Calculated properties

| Formula | Space group | Method | Remark | Result |
|---|---|---|---|---|
| Cs2Rh2NiS4 | No. 69 | r²SCAN | doubtful | G_H 7.24 GPa; Young's modulus E in the Hill approximation 19.88 GPa; ν_H 0.374; aggregate compressional wave velocity V_P 2.758 km s⁻¹; v_t (polycrystal) 1.238 km s⁻¹; Debye temperature from elastic constants 140.8 K |
| KIrSe2 | No. 166 | PET-OMAD-S (machine-learned potential) | - | G_H 32.46 GPa; Young's modulus E in the Hill approximation 82.82 GPa; C11 144.1 GPa; C12 42.43 GPa; C13 37.76 GPa; C33 68.02 GPa |
| Al2SnSe | No. 122 | PET-OMAD-S+D3(BJ) (machine-learned potential) | - | G_H 22.98 GPa; Young's modulus E in the Hill approximation 60.36 GPa; C11 73.36 GPa; C12 46.29 GPa; C13 42.31 GPa; C33 76.48 GPa |
| La3Zn2CdGa9 | No. 22 | MACE-MPA-0 (machine-learned potential) | - | G_H 34.99 GPa; Young's modulus E in the Hill approximation 89.33 GPa; ω_max(Γ) of the simulation cell 232.8 cm-1; mixing energy relative to LaZnGa3 and LaCdGa3 in the I-4m2 structure 0.870 meV atom⁻¹; ν_H 0.276; aggregate compressional wave velocity V_P 4.061 km s⁻¹ |